## Hf3Cu2P4 (P-3m1)
r2SCAN meta-GGA results
ρ_calc: 8.70 g/cm^3
energy above the lowest-energy combination of other phases: 36 meV atom⁻¹
cohesive energy Ec: 5.49 eV/atom
DOS at the Fermi level: 0.23 per eV per atom

## Ca6Co9Ni4Sb (No. 140)
r2SCAN meta-GGA results
ρ_calc: 5.16 g/cm^3
energy above the lowest-energy combination of other phases: 50 meV atom⁻¹
cohesive energy Ec: 3.96 eV/atom
DOS at the Fermi level: 0.72 per eV per atom

## ZrCu4In (No. 216)
r2SCAN meta-GGA results
ρ_calc: 8.75 g/cm^3
cohesive energy Ec: 4.10 eV/atom
DOS at the Fermi level: 0.53 per eV per atom

## HgBF4 (C2)
r2SCAN meta-GGA results
ρ_calc: 5.25 g/cm^3

## orthorhombic manganese phosphide (No. 62)
r2SCAN meta-GGA results
ρ_calc: 5.78 g/cm^3
energy above the lowest-energy combination of other phases: -47 meV atom⁻¹
cohesive energy Ec: 3.87 eV/atom
DOS at the Fermi level: 0.47 per eV per atom
experiment: density 5.776 g/cm³ (X-ray)

## MnAsO4·H2O (No. 15)
r2SCAN meta-GGA results
ρ_calc: 3.67 g/cm^3
energy above the lowest-energy combination of other phases: -29 meV atom⁻¹
cohesive energy Ec: 4.25 eV/atom

## CaPb2Sb2 (No. 166)
r²SCAN+rVV10 results
ρ_calc: 7.08 g/cm^3
cohesive energy Ec: 3.30 eV/atom
DOS at the Fermi level: 0.04 per eV per atom

## Na3Mn2NiP3 (No. 129)
r2SCAN meta-GGA results
ρ_calc: 3.42 g/cm^3
energy above the lowest-energy combination of other phases: 12 meV atom⁻¹
cohesive energy Ec: 3.37 eV/atom
DOS at the Fermi level: 0.21 per eV per atom

## AgCuS (Pnma)
r2SCAN meta-GGA results
ρ_calc: 6.33 g/cm^3
energy above the lowest-energy combination of other phases: 17 meV atom⁻¹
cohesive energy Ec: 3.42 eV/atom
experiment: AgCuS (stromeyerite, Cmcm): density 6.26 g/cm³ (calculated from X-ray cell)

## Yb4Bi3 (No. 220)
r²SCAN+rVV10 results
ρ_calc: 10.45 g/cm^3
energy above the lowest-energy combination of other phases: -127 meV atom⁻¹
cohesive energy Ec: 3.44 eV/atom
DOS at the Fermi level: 1.98 per eV per atom

## CaHgSb2 (No. 129)
r2SCAN meta-GGA results
ρ_calc: 7.37 g/cm^3
energy above the lowest-energy combination of other phases: 72 meV atom⁻¹
cohesive energy Ec: 2.40 eV/atom
DOS at the Fermi level: 0.20 per eV per atom

## NbV4O5 (No. 12)
r²SCAN+U results
ρ_calc: 5.99 g/cm^3

## NiPoF6 (I4/m)
r²SCAN+U results
ρ_calc: 4.74 g/cm^3

## YMnNi (No. 11)
r2SCAN meta-GGA results
ρ_calc: 6.01 g/cm^3
cohesive energy Ec: 4.25 eV/atom
DOS at the Fermi level: 0.529 per eV per atom

## ScHCl2 (No. 194)
r2SCAN meta-GGA results
ρ_calc: 2.75 g/cm^3
energy above the lowest-energy combination of other phases: 5 meV atom⁻¹
cohesive energy Ec: 4.08 eV/atom

## OsInGa2 (No. 102)
r2SCAN meta-GGA results
ρ_calc: 9.40 g/cm^3
cohesive energy Ec: 4.22 eV/atom

## LiRhSe2 (No. 160)
r2SCAN meta-GGA results
ρ_calc: 5.61 g/cm^3
cohesive energy Ec: 3.85 eV/atom

## LiTm(TeO3)2 (No. 146)
r²SCAN+rVV10 results
ρ_calc: 5.61 g/cm^3

## C15 ThRu2
r2SCAN meta-GGA results
ρ_calc: 12.94 g/cm^3
energy above the lowest-energy combination of other phases: 60 meV atom⁻¹
cohesive energy Ec: 6.48 eV/atom

## V2OF2 (C2/c)
r²SCAN+U+rVV10 results
ρ_calc: 4.43 g/cm^3
energy above the lowest-energy combination of other phases: 149 meV atom⁻¹

## CsZnRh2Te6 (No. 162)
r2SCAN meta-GGA results
ρ_calc: 5.43 g/cm^3
energy above the lowest-energy combination of other phases: 158 meV atom⁻¹
cohesive energy Ec: 3.13 eV/atom
DOS at the Fermi level: 0.42 per eV per atom

## Mg2MoO4Br2 (P42/mmc)
DFT (PBE) results
ρ_calc: 1.61 g/cm^3
energy above the lowest-energy combination of other phases: 27 meV atom⁻¹
cohesive energy Ec: 4.75 eV/atom

## VMoO4F2 (No. 2)
r²SCAN+rVV10 results
ρ_calc: 4.29 g/cm^3
energy above the lowest-energy combination of other phases: 69 meV atom⁻¹
cohesive energy Ec: 5.51 eV/atom

## RbOsCl6 (No. 216)
r²SCAN+rVV10 results
ρ_calc: 3.47 g/cm^3
energy above the lowest-energy combination of other phases: 25 meV atom⁻¹
cohesive energy Ec: 3.31 eV/atom